Calculated properties

formula; space group; theory; result; experiment
GdZnI5; P4/n; r²SCAN+rVV10; E_f -1.14 eV per atom; -
KAuO2; Cmcm; PBE; "D_calc 5.40 g cm⁻³; formation energy ΔEcp relative to the most competing phases -157 meV/atom; cohesive energy of the solid 3.37 eV per atom"; KAuO2 (Pmmm): density 7.06 g/cm³ (X-ray powder diffraction)
CsLaRu2O7; P4/mmm; r²SCAN; "D_calc 6.00 g cm⁻³; cohesive energy of the solid 5.23 eV per atom"; -
CrBO3; C2/c; PBE; calculated band gap 1.83 eV; -
ThBC8; P-1; r²SCAN+rVV10; mean atomic volume 10.5 Å³ per atom; -
Be11Si2B6; C222; PBE; mean atomic volume 8.1 Å³ per atom; -
Rb2GeAs2; Ibam; r²SCAN+rVV10; bulk modulus K 22 GPa; -
La3Sn2Si; C2/m; r²SCAN; E_f -0.86 eV per atom; -